First-principles data

Within r2SCAN+rVV10, a polar o-phase (Pca21) ZrO2 (111) film with 5 layers of metal ions and vacuum on both sides (bulk P along [001], HCl surface density of 3 per 46 Å² on each of the two faces) (remark: not checked against measurements; it may have no barrier to the lower form; only metastable) is found to have a mean M–(μ_4-O) bond distance on the face with negative bound charge of 2.22 Å, a mean Bader charge on O atoms coordinated to 4 cations on the negatively poled surface of -1.34 e, a ⟨d(M–OH)⟩ for μ_2-OH on the P− face of 2.15 Å, a mean net charge from Bader analysis of OH with 2 cation neighbours on the polarisation's negative face of -0.69 e, an average length of the bond from H2O to its 1 coordinating metal ion at the negative polar termination of 2.21 Å and a mean q_Bader of H2O bound to 1 cation (P− surface) of 0.01 e.
a polar o-phase (Pca21) Hf0.5Zr0.5O2 (111) film with 5 layers of metal ions and vacuum on both sides (P ∥ c, alt. Hf/Zr planes, Cl⁻ ads. on (+) face, H⁺ ads. on (−) face, 1 each per 45 Å²) was studied in r2SCAN+rVV10 (remark: not checked against measurements), where its mean bond distance from O to its 4 nearest-neighbor cations at the surface the polarization points toward equals 2.18 Å and its average q_Bader of O bound to 4 cations (P+ face) equals -1.34 e.
Within r2SCAN+rVV10, a polar o-phase (Pca21) HfO2 (010) film with 6 layers of metal ions and vacuum on both sides (bulk P along [001], H2O surface density of 2 per 26 Å² on each of the two faces) (remark: not checked against measurements) is found to have an average bond length of 4-fold coordinated surface O of 2.16 Å, a mean net Bader charge of surface O coordinated to 4 metal atoms of -1.33 e, a mean d(M–OH) for surface OH bonded to 1 cation of 1.99 Å, an average Bader charge on surface OH species coordinated to 1 metal atom of -0.66 e, a mean surface M–(μ_2-OH) distance of 2.14 Å and a Bader group charge averaged over surface OH species with 2-fold cation coordination of -0.67 e.